{"formula": "intermetallic LaRh2Ga3", "sg": "Cmcm, no. 63", "xc": "r2SCAN", "mean Bader charge (La) [e]": 1.49, "mean Bader charge (Rh) [e]": -0.88, "mean Bader charge (Ga) [e]": 0.09}